{"formula": "Sr3InMnO6", "sg": "No. 15", "xc": "PBE+U", "magnetization M [μB per atom]": 0.4}
{"formula": "LiCrPBr", "sg": "No. 156", "case": "under biaxial strain of +4.5% in the (0001) plane, other dimensions fixed", "xc": "GGA-PBEsol", "magnetization M [μB per atom]": 0.8}
{"formula": "RbScCuN2", "sg": "No. 115", "case": "sheared by +5.4% between the [100] and [001] axes", "xc": "PW91", "magnetization M [μB per atom]": 0.0}
{"formula": "Mn2PBr", "sg": "No. 160", "case": "under an applied pressure of 2 GPa", "xc": "GGA-PBEsol", "remark": "not the ground state", "magnetization M [μB per atom]": 1.7}